missing W atom in amorphous WSi2, arithmetic mean over sites
functional: PBEsol on r2SCAN geometries
remark: not checked against measurements; a learned potential made the glass; sites were chosen for an easy hop of the host's atom
activation barrier for an adjacent W atom to fill the vacancy: 2.35 eV